DFT results

## baddeleyite (O₂Zr), interstitial ruthenium atom
hybrid DFT (HSE06) results
nearest-neighbour Ru–O distance, charge state +5: 1.88 Å
nearest-neighbour Ru–O distance, charge state +4: 1.89 Å
nearest-neighbour Ru–O distance, charge state +3: 1.97 Å
nearest-neighbour Ru–O distance, charge state +2: 2.03 Å
nearest-neighbour Ru–O distance, charge state +1: 2.06 Å
nearest-neighbour Ru–O distance, charge state 0: 2.07 Å

## anatase O₂Ti, ruthenium-on-titanium substitution
DD-RSH-CAM results
nearest-neighbour Ru–O distance, charge state -2: 2.06 Å
distance of the Ru atom from the lattice site, charge -2: 0.04 Å

## wurtzite BeO [No. 186], ruthenium-on-beryllium substitution
DFT (r2SCAN) results
nearest-neighbour Ru–O distance, charge state -3: 2.03 Å
distance of the Ru atom from the lattice site, charge -3: 0.26 Å
nearest-neighbour Ru–O distance, charge state -4: 1.98 Å
distance of the Ru atom from the lattice site, charge -4: 0.55 Å

## YAG (Al₅O₁₂Y₃) [No. 230], ruthenium-on-yttrium substitution
hybrid DFT (HSE06) results
nearest-neighbour Ru–O distance, charge state -1: 2.35 Å
distance of the Ru atom from the lattice site, charge -1: 0.01 Å
nearest-neighbour Ru–O distance, charge state -2: 2.09 Å
distance of the Ru atom from the lattice site, charge -2: 0.97 Å
nearest-neighbour Ru–O distance, charge state -3: 2.12 Å
distance of the Ru atom from the lattice site, charge -3: 1.07 Å

## rutile O₂Sn, ruthenium-on-tin substitution
DFT (r2SCAN) results
nearest-neighbour Ru–O distance, charge state +1: 1.96 Å
distance of the Ru atom from the lattice site, charge +1: 0.00 Å
nearest-neighbour Ru–O distance, charge state 0: 1.99 Å
distance of the Ru atom from the lattice site, charge 0: 0.00 Å

## hexagonal La2O3 [P-3m1], Ru on La's site
hybrid DFT (HSE06) results
nearest-neighbour Ru–O distance, charge state 0: 1.93 Å
distance of the Ru atom from the lattice site, charge 0: 1.00 Å
nearest-neighbour Ru–O distance, charge state -1: 1.94 Å
distance of the Ru atom from the lattice site, charge -1: 1.09 Å
nearest-neighbour Ru–O distance, charge state -2: 2.03 Å
distance of the Ru atom from the lattice site, charge -2: 1.21 Å

## cubic O₃Y₂, ruthenium-on-yttrium substitution, on the 8a site with 6 O neighbours at a mean 2.28 Å
DD-RSH-CAM results
nearest-neighbour Ru–O distance, charge state -5: 2.06 Å
distance of the Ru atom from the lattice site, charge -5: 1.32 Å

## trigonal FOY, interstitial ruthenium atom
hybrid DFT (HSE06) results
nearest-neighbour Ru–O distance, charge state +5: 1.96 Å
nearest-neighbour Ru–O distance, charge state +4: 2.00 Å
nearest-neighbour Ru–O distance, charge state +3: 2.10 Å
nearest-neighbour Ru–O distance, charge state +2: 2.15 Å
nearest-neighbour Ru–O distance, charge state +1: 2.18 Å
nearest-neighbour Ru–O distance, charge state 0: 2.36 Å

## cubic In₂O₃, interstitial ruthenium atom
DFT (r2SCAN) results
nearest-neighbour Ru–O distance, charge state +5: 1.96 Å
nearest-neighbour Ru–O distance, charge state +4: 2.01 Å
nearest-neighbour Ru–O distance, charge state +3: 2.07 Å
nearest-neighbour Ru–O distance, charge state +2: 2.15 Å

## cuprite Cu₂O, interstitial ruthenium atom
DFT (r2SCAN) results
remark: the guest may have taken a host atom's site
nearest-neighbour Ru–O distance, charge state 0: 1.98 Å

## corundum (Al₂O₃), interstitial ruthenium atom
hybrid DFT (HSE06) results
remark: this charge state isn't settled
nearest-neighbour Ru–O distance, charge state +4: 1.94 Å
nearest-neighbour Ru–O distance, charge state +3: 1.98 Å
nearest-neighbour Ru–O distance, charge state +2: 2.04 Å
nearest-neighbour Ru–O distance, charge state +1: 2.07 Å
nearest-neighbour Ru–O distance, charge state 0: 2.18 Å
nearest-neighbour Ru–O distance, charge state -2: 2.02 Å

## rhombohedral LiNbO₃ [No. 161], ruthenium-on-niobium substitution
DD-RSH-CAM results
nearest-neighbour Ru–O distance, charge state -3: 2.07 Å
distance of the Ru atom from the lattice site, charge -3: 0.20 Å